First-principles data

Formula  Space group  Case  Theory  Result  observed
trigonal InPd2Au  P-3m1  -  PBEsol  electron-phonon resistivity at 300 K 8.7 μΩ·cm  -
tetragonal Zn2HgSSe2  I-4m2  -  PBE  average volume per atom 24.5 Å3/atom  -
c-silicon  -  -  GW (G₀W₀@LDA)  computed VBM–CBM gap 1.14 eV  band gap 1.17 eV (diamond)
ScAlN2  P3m1  on the lattice of ScGaN2  GW (G₀W₀@PBE)  computed minimum direct energy gap 4.512 eV  -